DFT results

At the DFT (PBEsol) level, the neutral point defect V_Pt (6-fold site) in Ba3Pt7Sn2 (C2/m) (vs. pure elements, 36 atoms/cell) shows a formation energy E_f of 2.10 eV.
According to DFT (PBEsol), the neutral point defect V_Ca in CaCu4In (F-43m) (vs. pure elements, 24 atoms/cell) has a formation energy E_f of 2.29 eV.
According to PET-OMat-S (machine-learned potential), the neutral point defect Ti_Ga in Ti4GaSiC2 (P-6m2) (vs. pure elements, 32 atoms/cell) has a formation energy E_f of 1.41 eV.
At the PET-MAD-S 1.6 (machine-learned potential) level, the neutral point defect C_i in Ti3AuH3 (Pm-3n) (vs. pure elements, 28 atoms/cell) shows a formation energy E_f of 1.25 eV.